With r2SCAN, we obtain for Ru2MnAl (#123) a DOS at EF of 0.51 per eV per atom.